## m-zirconia, point defect Al_Zr, charge 0, spin 1/2, about C1 symmetry, nucleus: O with 1 Al at 2.11 Å and 2 Zr at 2.32 to 2.34 Å, with the most spin
r²SCAN on HSE06 geometries results
remark: a lower, rearranged state exists; in a test radical the isotropic part was over 25% off the all-electron value
isotropic ¹⁷O hyperfine coupling a: -97.1 MHz
axial ¹⁷O hyperfine coupling b (A∥ = a + 2b): -120 MHz

## gas-phase reaction RuCp2 + Si(CH3)(OSiH3)3 → Ru(CH3)Cp + Si(OSiH3)3(cyclo[CHCHCHCHCH]), second reactant: a molecular model of a methyl; surface modeled: a low-k organosilicate
ωB97M-V//ωB97X-D3(BJ) results
remark: another of the model's groups binds in the highest saddle, which may lie too low
Eckart tunneling factor at the highest transition state (100 °C): 1
Eckart tunneling factor at the highest transition state (200 °C): 1
Eckart tunneling factor at the highest transition state (300 °C): 1
Eckart tunneling factor at the highest transition state (400 °C): 1

## RhCl(CO)* → Rh(CO)* + Cl* on Al/Rh-terminated RhAl(110)
rev-vdW-DF2 results
remark: this method missed its lab check
activation barrier from the adsorbed reactant: 0.57 eV

## gaseous CdI, name: cadmium monoiodide
r²SCAN-D4//ωB97X-D3(BJ) results
remark: not checked against measurements
vertical ionization energy: 8.24 eV
adiabatic ionization energy: 8.24 eV
adiabatic electron affinity: 2.34 eV

## monoclinic HfO2 in P21/c, vacancy of O, charge -2, spin 1, on the O site with 4 Hf at a mean 2.20 Å, about C1 symmetry, nucleus: Hf with 6 O at 2.06 to 2.28 Å, 3.86 Å from the atom with the most spin
PBEsol on HSE06 geometries results
remark: the ground state is unsure
net spin on the atom (in its Voronoi cell): 0.150 electrons

## gas-phase reaction AlH2(OEt) → AlH + EtOH
transition-state theory on PBE0-D3(BJ) results
remark: not checked against measurements
log10 of the high-pressure rate constant in s⁻¹ (200 °C): -17.9
log10 of the high-pressure rate constant in s⁻¹ (300 °C): -12.4
log10 of the high-pressure rate constant in s⁻¹ (400 °C): -8.5

## amorphous multicomponent oxide with In, Ga and Zn cations in a mole ratio of 5:1:6, Zn atom (bonded to 4 O; 3.49 Å from the defect) at interstitial H (charge +1; as a hydroxyl; nearest metals In at 2.6 Å, In at 2.6 Å, In at 2.7 Å, In at 2.8 Å and Zn at 3.5 Å)
r2SCAN results
remark: not checked against measurements; a learned potential made the glass; includes a lasting rearrangement of the glass; without the cell's charged background, about 0.2 eV higher per unit of positive charge; with the core hole its sign may differ
initial-state Zn 1s binding-energy shift (relative to its element's mean in the defect-free film): 0.22 eV
initial-state Zn 1s binding-energy shift (relative to the same atom without the defect): 0.05 eV

## In2O3 in the amorphous phase, O atom (bonded to 4 In; to 3 In without the defect; 3.94 Å from the defect) at interstitial H (charge -1; as H on metal; nearest metals In at 1.8 Å, In at 1.9 Å, In at 3.2 Å, In at 3.3 Å and In at 3.4 Å)
LAK on r²SCAN geometries results
remark: such values missed their lab check; a learned potential made the glass; usually not the lowest form at this charge; includes a lasting rearrangement of the glass
quadrupole coupling C_Q of ¹⁷O: 1.81 MHz

## ZnTe in F-43m, As on Zn's site
r²SCAN+rVV10 results
unpaired electrons (charge +1): 0.0
unpaired electrons (charge 0): 1
unpaired electrons (charge -1): 0.0
unpaired electrons (charge -3): 0.0
local moment on the As atom (charge 0, in its PAW sphere): 0.33 μB

## Ga2O3 in the amorphous phase, O atom (of a hydroxyl; neighbours Ga at 1.88 Å (which has 4 O), Ga at 1.99 Å (5 O); H at 0.983 Å; 0.98 Å from the defect) at interstitial H (charge +1; as a hydroxyl; nearest metals Ga at 2.4 Å, Ga at 2.5 Å, Ga at 2.7 Å, Ga at 3.1 Å and Ga at 3.3 Å)
r2SCAN results
remark: such values missed their lab check; a learned potential made the glass; includes a lasting rearrangement of the glass; the sign means little, as η is near 1
quadrupole coupling C_Q of ¹⁷O: 6.24 MHz
field-gradient asymmetry η: 0.85

## diamond cubic silicon in Fd-3m, (Ge_Si–Fe_i) defect complex, charge +1, spin 3/2, about Cs symmetry, nucleus: Si with 4 Si at 2.33 to 2.35 Å, 4.8 Å from the atom with the most spin
HSE06 results
remark: the isotropic part lacks core polarization
principal ²⁹Si hyperfine value (smallest in size): -4.67 MHz
principal ²⁹Si hyperfine value (middle in size): -4.67 MHz
principal ²⁹Si hyperfine value (largest in size): -7.91 MHz

## gaseous TiCl2(OEt)⁻, triplet, anion of: dichloro(ethoxo)titanium
B2GP-PLYP-D3(BJ)//ωB97X-D3(BJ) results
remark: the singlet is spin-contaminated, so the true gap may differ much
electronic energy of the singlet relative to the triplet: 0.26 eV

## gas-phase reaction Cu4Cl4 → 4 CuCl
rev-vdW-DF2//PBE0-D3(BJ) results
remark: not checked against measurements
dissociation enthalpy at 298 K: 741.4 kJ/mol

## the gas-phase dissociative ionization e⁻ + AlMe2Cl → AlMe2 + Cl⁺ + 2 e⁻
CCSD(T)//ωB97X-D3(BJ) results
remark: not checked against measurements
thermochemical threshold energy at 0 K: 18.18 eV

## reaction Al(iPr-amd)Cl2* → Al(iPr-amd)Cl* + Cl* on Al-terminated θ-CuAl2(001), iPr-amd: N,N'-diisopropylacetamidinate
rev-vdW-DF2 results
remark: this method missed its lab check
activation barrier from the adsorbed reactant: 0.32 eV
energy of the transition state relative to the gas-phase reactant: -0.98 eV

## gas-phase reaction SrEt2 → SrEt + Et
a collision-limit estimate on ωB97M-V//PBE0-D3(BJ) results
remark: not checked against measurements
log10 of an upper bound on the high-pressure rate constant in s⁻¹ (200 °C): -1.1
log10 of an upper bound on the high-pressure rate constant in s⁻¹ (300 °C): 2.4
log10 of an upper bound on the high-pressure rate constant in s⁻¹ (400 °C): 4.8

## pair of bare Mo(110) and, as its reference, amorphous Ta2O5 with 4.7 OH/nm², initial uptake of MoO2Br2 with no inhibitor, p_precursor = 10 Pa
transition-state theory on optB88-vdW//r²SCAN+rVV10 (no better than guessing on published processes) results
remark: r2SCAN+rVV10 missed its lab check on sticking probabilities; first steps on ideal surfaces, not a film's selectivity; one patch of a glass that a learned potential made; the slab has a lower form; this approach missed its lab check on selectivity; uptake on Mo(110) may be too high
log10 of the uptake rate on Mo(110) over that on Ta2O5 (250 °C): 0.0
log10 of the uptake rate on Mo(110) over that on Ta2O5 (400 °C): 0.0
log10 of the uptake rate on Mo(110) over that on Ta2O5 (550 °C): 0.2

## gaseous InOF, name: fluorooxoindium
binary-encounter-Bethe (BEB) theory on Hartree-Fock orbitals with an ωB97M-V threshold results
remark: not checked against measurements
peak total electron-impact ionization cross section: 6.78 Å²
electron energy at the peak of the ionization cross section: 96 eV

## a free-standing (10-10) film of 12 cation layers cut from α (corundum, R-3c) Al2O3, indexed on a 4.8 × 4.8 × 13.0 Å cell, with 3 H2O taken up on each face per 62 Å² cell
LDA on r²SCAN+rVV10 geometries results
remark: not checked against measurements
energy relative to the bulk α (corundum, R-3c) phase and free H2O at 0 K: 106.5 meV per cation

## SiO2 on the Si3N4 substrate, Si atom (bonded to 4 N at 1.71 to 2.03 Å; 2.7 Å from the defect's centre; 2.1 Å into the amorphous Si3N4 from the interface) at an O vacancy (charge +2; 0.4 Å into the amorphous Si3N4 from the interface) in a stack
r²SCAN ΔSCF on HSE06 geometries results
remark: atoms' shifts narrowly missed their lab check; one small model of the interface; the frozen core made Si's shifts 12% too large in test molecules
core-level Si 2p binding-energy shift (relative to the mean line inside the amorphous Si3N4 without the defect): 1.97 eV

## amorphous In-Zn mixed oxide with a molar In-to-Zn ratio of 1:5, Zn atom (bonded to 4 O at 1.93 to 2.05 Å) (the highest in coupling of 3 such), quenched, defect-free, sample ID 2
HSE06 on r²SCAN geometries results
remark: such values missed their lab check; a learned potential made the glass; the sign means little, as η is near 1
quadrupole coupling C_Q of ⁶⁷Zn: 25.5 MHz

## amorphous MoO3 with an OH density of 4.1 nm⁻², as a model of native Mo oxide, Hf(NO3)4 adsorbed, simulation cell cross-section 1.46 nm²
transition-state theory on ωB97M-V//r²SCAN+rVV10 results
remark: not checked against measurements; one patch of a glass that a learned potential made
Arrhenius activation energy of molecular desorption (250 °C): 1.00 eV
log10 of the rate constant of molecular desorption in s⁻¹ (150 °C): 7.7
log10 of the rate constant of molecular desorption in s⁻¹ (250 °C): 10.0
log10 of the rate constant of molecular desorption in s⁻¹ (350 °C): 11.6
log10 of the rate constant of molecular desorption in s⁻¹ (450 °C): 12.6

## zincblende gallium phosphide in F-43m, point defect V_P, charge +2, spin 1/2, about C3v symmetry, nucleus: Ga with 3 P at 2.31 Å, 4.32 Å from the atom with the most spin
DD-PBE0 on HSE06 geometries results
remark: this charge is never the stable one
net spin on the atom (in its Voronoi cell): 0.142 electrons

## amorphous SiO2 surface with OH at an areal density of 4.1 nm⁻², surface Si atom (bonded to 3 O, and to S of the adsorbate; 1.7 Å below the adsorbate-free surface's top heavy atom) beside the adsorbed product of the step OH* + EtSH → SEt* + H2O, surface coverage 0.69 nm⁻²
r²SCAN ΔSCF on r²SCAN+rVV10 geometries results
remark: its lab check passed, but had no case like this; one small patch, and a learned potential made the glass; the surface is metastable, as it has a lower form; the product may have lower forms
core-level Si 2p3/2 binding energy (from the vacuum level of the adsorbate-free surface, calibrated to one measured line): 108.37 eV
core-level Si 2p3/2 binding-energy shift (relative to the substrate's own line): -0.49 eV
initial-state part of the Si 2p3/2 shift (relative to the substrate's own line): -0.18 eV
final-state (screening) part of the Si 2p3/2 shift (relative to the substrate's own line): -0.31 eV

## wet-etch step in which aqueous F⁻ breaks the Si-Ge bond of the SiGe cluster model SiH(SiH3)2-GeH3, 3 additional explicit water molecules, 1 M etchant, associative mechanism
ωB97M-V/C-PCM//B3LYP-D4 results
remark: this method missed its lab check; no saddle was found, so a constrained structure stands in for it
Gibbs energy of the second transition state relative to the separated reactants (Si-Ge breaks, 25 °C): 87.0 kJ/mol

## bare θ-TaN(0001), ending in Ta, surface N atom (bonded to 6 Ta; 1.5 Å below the surface's top heavy atom; one of 12 alike)
r²SCAN+rVV10 results
shortest bond length N-Ta: 2.20 Å
longest bond length N-Ta: 2.24 Å

## gas-phase dissociative electron attachment e⁻ + EtCp → C5H4 (SMILES [C]1C=CC=C1) + C2H5⁻, parent molecule: ethylcyclopentadienyl radical
PBE0-D3(BJ)//ωB97X-D3(BJ) results
remark: not checked against measurements
thermochemical threshold energy at 0 K: 4.73 eV

## bare W(110), surface W atom (bonded to H and 10 W, and to C and Si of the adsorbate; 0.1 Å above the adsorbate-free surface's top heavy atom) beside reacted SiMe2(NMe2)2 (split into C5H15N2Si (on W) and CH3 (on W)), coverage 0.88 per nm²
RPBE ΔSCF on r²SCAN+rVV10 geometries results
remark: its lab check passed, but had no case like this; other products may be lower
core-level W 4f7/2 binding energy (from the Fermi level, calibrated to one measured line): 31.33 eV
core-level W 4f7/2 binding-energy shift (relative to the substrate's own line): -0.06 eV

## short-circuited Pt(001)/PbTiO3(001)/Pt(001) capacitor with a tetragonal P4mm film, 17 cation planes thick, ending in TiO2, fcc Pt strained to fit the film, abrupt single-domain model, with Sn in place of all the outermost cations at its top interface, polarized toward the top interface
LDA on r²SCAN+rVV10 geometries results
remark: not checked against measurements; carriers spilled into the film in r2SCAN+rVV10, so barriers and fields reflect a pinned band edge, not the interface
out-of-plane electric field in the film (negative if it opposes the polarization): 3.2 MV/cm

## gas-phase reaction Li(dmamp) → Li + dmamp, dmamp: 1-dimethylamino-2-methyl-2-propoxo
a collision-limit estimate on ωB97M-V//PBE0-D3(BJ) results
remark: not checked against measurements
log10 of an upper bound on the high-pressure rate constant in s⁻¹ (200 °C): -28.5
log10 of an upper bound on the high-pressure rate constant in s⁻¹ (300 °C): -20.5
log10 of an upper bound on the high-pressure rate constant in s⁻¹ (400 °C): -14.9

## HfO2 on In-terminated InAs(001), As atom (bonded to 4 In at 2.61 to 2.89 Å; 1.9 Å into the InAs from the interface) in a stack
r²SCAN ΔSCF on HSE06 geometries results
remark: atoms' shifts narrowly missed their lab check; one small model of the interface
core-level As 3d binding-energy shift (relative to the mean line inside the InAs): -0.13 eV

## an N dangling bond (backed by two Al and one Ga) near the interface of Si3N4 on the polar faces of Al0.25Ga0.75N, 0.8 Å into the Al0.25Ga0.75N from interface 2, the N face, (000-1), of Al0.25Ga0.75N against Si3N4, total charge 0, reaction: N-H + H′2 → N-H′ + HH′
RPBE results
remark: one path at one site in one model; an end point may not be fully relaxed; more than one step, with one saddle converged; the path dips below its end; not checked against measurements
reverse barrier: 0.67 eV